At the DFT-r2SCAN level, Ba2 La1 Zn6 [P6/mmm, hexagonal] shows a permittivity at 633 nm (ε1) of -9.0 and a permittivity at 633 nm (ε2) of 8.6.
According to DFT-r2SCAN, Ir1 Pd2 Zn5 [I4/mmm, tetragonal] has a reflectance (450 nm) of 45 %, a reflectance (550 nm) of 58 %, a reflectance (633 nm) of 64 % and a reflectance (650 nm) of 66 %.
According to r2SCAN+rVV10, Cs4Re6Se13 [C2/c] has a volume of 28 Å³ per atom.
According to r2SCAN shifted to the HSE06 gap, Cs1 F6 In1 Mg1 [Imma, orthorhombic] has an onset of direct absorption at 1 per μm of 7.27 eV, a calculated onset above band gap of 0.34 eV, an onset of direct absorption at 10 per μm of 8.35 eV, a direct absorption at 589 nm of 0.00 per μm and an efficiency of an ideal solar cell 0.5 μm thick by direct absorption of 0.0 %.
At the DFT-r2SCAN level, F5 Li3 Rb2 [Ibam, orthorhombic] shows a formation energy of -3.0 eV per atom.
At the r2SCAN+rVV10 level, Se4 Sn1 Ti1 [C2/m, monoclinic] shows a band centre from the Fermi level (filled shells, Se 4p) of -2.36 eV.
According to r2SCAN+rVV10, Eu2 La1 N1 Sn1 [P4/mmm, tetragonal] has a field gradient Vzz (La) of -29.3 ×10²¹ V/m², a field gradient's asymmetry (La) of 0.00, a quadrupole coupling size (La) of 146 MHz, a highest NQR line (La) of 31.3 MHz, a field gradient Vzz (Eu) of -34.0 ×10²¹ V/m² and a field gradient's asymmetry (Eu) of 0.07.
At the r2SCAN+rVV10 level, AuTe2S [P-1] shows an elastic constant (C11) of 65.0 GPa, an elastic constant (C12) of 11.4 GPa, an elastic constant (C13) of 12.5 GPa, an elastic constant (C22) of 30.5 GPa, an elastic constant (C23) of 12.1 GPa and an elastic constant (C33) of 25.0 GPa.